Computed values

[r2SCAN-L] CsMgAgS2 [Cmme]: formation energy = -1.17 eV/atom
[PBEsol] TiGe3O8 [P2/m, #10], neutral V_O (site 3 of 4), periodic cell with 48 atoms: calculated widest gap near the Fermi level = 0.817 eV, calculated gap between filled and empty levels = 0.817 eV
[r2SCAN+rVV10] Pt3TeS4Se, neutral V_S (site 2 of 2) in a sheet, periodic cell with 36 atoms: calculated widest gap near the Fermi level = 1.016 eV, calculated gap between filled and empty levels = 1.016 eV
[PBEsol] Pd3Ni [P63/mmc, #194], (0001) slab, slab thickness = 8.8 Å: net magnetic moment = 0.46 μB/atom